RPBE//rev-vdW-DF2 predicts that atomic Cl adsorbed on Al/Cu-terminated η2-CuAl(001) (axes b < c < a) (remark: the same calculation in rev-vdW-DF2 missed its lab check on binding energies) has a harmonic free energy of adsorption at 10 Pa and 200 °C of -2.76 eV, a harmonic free energy of adsorption at 10 Pa and 300 °C of -2.56 eV and a harmonic free energy of adsorption at 10 Pa and 400 °C of -2.37 eV.
RPBE//rev-vdW-DF2 gives CH₃N(CH₃)CH₂CHNCH₃ adsorbed on the (101̄1) facet of Ni₂Al₃ with Al as the terminating layer (remark: the same calculation in rev-vdW-DF2 missed its lab check on binding energies) a harmonic free energy of adsorption at 10 Pa and 200 °C of -0.01 eV, a harmonic free energy of adsorption at 10 Pa and 300 °C of 0.31 eV and a harmonic free energy of adsorption at 10 Pa and 400 °C of 0.63 eV.